DFT results

compound & symmetry & system & functional & net spin moment [μB/atom] & measured \\
\hline
antiperovskite Co$_{4}$N & - & ε$_{biax}$ = +2.4% in the (001) plane, all other strains zero & r²SCAN+rVV10 & 1.37 & - \\
GdCuO$_{2}$ & No. 194 & external pressure of 1.5 GPa & r2SCAN meta-GGA & 1.75 & - \\
Mn$_{2}$Co$_{4}$In$_{3}$Ga$_{3}$ & No. 139 & - & HSEsol & 1.09 & - \\
Fe$_{2}$Al & No. 164 & - & DFT-LDA & 1.41 & - \\
LaRuCo2 & C2/m & - & HSE06 hybrid DFT & 1.05 & - \\
ReFe$_{2}$Ni & No. 123 & external pressure of 2.5 GPa & LDA (VWN) & 0.42 & - \\
PdNiF6 & R-3 & - & r2SCAN meta-GGA & 0.25 & saturation moment per atom 0.177 μB (LiSbF6 type, 4.2 K, magnetization vs 1/H) \\
stannite Cu$_{2}$CoGeSe$_{4}$ & - & - & r2SCAN meta-GGA & 0.00 & - \\